DFT results

Calculations on ScV3O4Cl4 (space group Fmm2) with rVV10 yield a computed band gap Eg of 0.00 eV.
With GGA-PBEsol, we obtain for Ga5As4P (space group Imm2) a computed band gap Eg of 0.66 eV. In the lab, GaP0.2As0.8 (alloy, F-43m) shows a band gap of 1.67 eV (polycrystal, 1e+17 carriers per cm³, 300 K, direct, electroreflectance).